First-principles data

PBE gives InGa2PAs2 (space group P3m1) a lattice constant a of 4.109 Å and a lattice constant c of 10.12 Å.
PBEsol predicts that Zn2SSe (space group P63mc) has a lattice constant a of 3.883 Å and a lattice constant c of 12.74 Å.
PBEsol predicts that a titanium substitutional on niobium in double perovskite Ba2ScNbO6 (with 14.3% titanium) has a lattice constant a of 8.178 Å, a mean distance from the doped site to its 6 nearest neighbours of 1.981 Å and a change in volume per atom of -0.322 %.
PBEsol gives B substituting for C (site 2 of 2) in 4H-SiC (space group P63mc) (1 in 16) a lattice constant a of 3.092 Å, a lattice constant c of 10.18 Å, a mean distance from the doped site to its 4 nearest neighbours of 1.948 Å and a change in volume per atom of 1.336 %.
PBE gives InZrCN (space group P4/mmm) a lattice constant a of 3.271 Å, a lattice constant c of 4.948 Å, a density of 7.276 g/cm³, a mean distance to the nearest neighbour of 2.313 Å and a shortest distance between two atoms of 2.313 Å.
r2SCAN predicts that an indium substitutional on silicon (site 2 of 4) in Zr3TiSi4 (zirconium titanium silicide) (space group Pm) (1/16 substitution) has a lattice constant a of 5.286 Å, a lattice constant b of 3.778 Å, a lattice constant c of 6.944 Å, a mean distance from the doped site to its 9 nearest neighbours of 2.805 Å and a change in volume per atom of 2.006 %.
PBEsol gives intermetallic AuPt (space group P4/mmm) a lattice constant a of 2.808 Å, a lattice constant c of 4.091 Å, a density of 20.19 g/cm³, a mean distance to the nearest neighbour of 2.808 Å and a shortest distance between two atoms of 2.808 Å.
PBE+D3(BJ) gives TaIrS4 (tantalum iridium sulfide) (space group Pmn2_1) a lattice constant a of 3.461 Å, a lattice constant b of 11.23 Å, a lattice constant c of 11.48 Å, a density of 7.460 g/cm³, a mean distance to the nearest neighbour of 2.391 Å and a mean spacing of the layers of 5.742 Å.